DFT results

According to DFT-PBEsol, a neutral C vacancy (site 3 of 3) in LiBC5 in Amm2 (28-atom cell, from the pure elements) (remark: doubtful: it includes the strain energy of another functional's geometry) has a ΔEf of 5.53 eV.
According to LAK, CsCl-type GdAg has a density of states N(E) averaged over approximately EF ± 0.4 eV of 0.934 states/eV per atom, a spin polarization near the Fermi level of 22.97 % and a maximum local spin moment of 6.850 μB.
According to DFT-PBE, a (001)-oriented surface of chlorargyrite (AgCl) (8.4 Å film) has a CBM depth below vacuum of 4.44 eV. Measurements on AgCl (Fm-3m) find an electron affinity of 3 eV.
According to r²SCAN+D3(BJ), a (100)-oriented surface of ordered Ga0.8Al0.2As in Imm2, No. 44 (4.0 Å film) has a CBM depth below vacuum of 3.62 eV.
According to DFT-PBE, Zn on the Al site (next to 4 P) in ordered In0.5Al0.5P0.75As0.25 in Pmm2, No. 25 (1 in 8) has a theoretical widest gap in the density of states around EF of 1.196 eV and a theoretical E_gap (HOMO-LUMO) of 0.000 eV.
At the PET-OMat-S+D3(BJ) (machine-learned potential) level, ordered Cs0.25K0.75I0.5Br0.5 in I4/mmm, No. 139 shows a V/N of 43.8 Å3/atom.
At the DFT-PBE level, the (10-10) surface of Li2HfF6 in P-31m (8.6 Å film) shows a CBM depth below vacuum of 0.95 eV.
At the PET-OMAD-S (machine-learned potential) level, a (110)-oriented surface of TaAsP in C2/m, No. 12 (12.3 Å film) shows a surface energy of 1.56 J/m^2.
According to PET-MAD-S 1.6 (machine-learned potential), ordered Ga0.25Al0.75As in Pm, No. 6 has a V/N of 22.9 Å3/atom.
At the DFT-PBEsol level, the (001) surface of ullmannite-type PdSbS in P213 (9.4 Å film) shows a work function Φ of 4.80 eV.
According to PET-OMat-S (machine-learned potential), Cd4As2S in P3m1 has a V/N of 30.4 Å3/atom.
According to PW91, HfSiC2 in P3m1, No. 156 has a theoretical Eg^dir of 1.373 eV.
At the DFT-r2SCAN level, a neutral Tl-on-Cr antisite in Cr2Tl in I4/mmm (27-atom cell) shows a density of states N(E) averaged over approximately EF ± 0.4 eV of 0.816 states/eV per atom.
At the PBE+D3(BJ) level, a sheet of 2H-WSSe in P63mc, No. 186 (2 layers) shows an energy of cleavage of 0.64 J/m^2.
According to DFT-PBEsol, Ge substituting for Si in MnP-type NiSi in Pnma (25% Ge) has a unit-cell edge length a of 5.181 Å, a unit-cell parameter b of 3.359 Å, a cell length c of 5.584 Å, a ⟨dNN⟩ (dopant site, 8-fold coordination) of 2.468 Å and a lattice volume change on a per-atom basis of 2.800 %.
According to PET-OMAD-S (machine-learned potential), the (001) surface of VSi2 in Fddd (6.2 Å film) has a surface energy of 2.22 J/m^2.
According to DFT-r2SCAN, a sheet of ordered HfTe0.25S1.75 has a mean NN distance of 2.562 Å, a vertical distance between the top and bottom atoms of 3.336 Å, a unit-cell edge length a of 7.356 Å, an average distance from S to its 3 nearest neighbors of 2.541 Å and an average distance from Te to its 3 nearest neighbors of 2.890 Å.
At the rev-vdW-DF2 level, a sheet of GeSb2Te4 in R3m, No. 160 (1 layer) (remark: doubtful) shows a CBM depth below vacuum of 4.38 eV.
According to DFT-PBE, PdNiGeSi in Pmn21, No. 31 has a density of states N(E) averaged over approximately EF ± 0.2 eV of 0.279 states/eV per atom.
At the DFT-r2SCAN level, a neutral N interstitial in Ti8C5 in R-3m (26-atom cell) (remark: doubtful: the average over energy may be far from the value at the Fermi level itself, and can even change the other way) shows a density of states N(E) averaged over approximately EF ± 0.4 eV of 0.433 states/eV per atom.
According to HSE06@PBE, AgGaTe2 in I-42d, No. 122 has a theoretical band gap of 1.11 eV. When it is measured, the band gap is 1.32 eV (chalcopyrite, 300 K).
According to PW91, a (100)-oriented surface of Ni3Fe in I4/mmm, No. 139 (7.0 Å film) (remark: doubtful: it includes the strain energy of another functional's geometry) has a surface energy of 2.54 J/m^2.
According to DFT-PBEsol, the (11-20) surface of HgZnSeTe in R3m (4.3 Å film) has a theoretical Eg^dir of 1.598 eV.
At the DFT-PBEsol level, Ag2O3 in Fdd2, No. 43 (remark: doubtful) shows a ΔEf of -0.08 eV/atom. In the lab, it shows a formation enthalpy of 33.9 kJ/mol (298 K).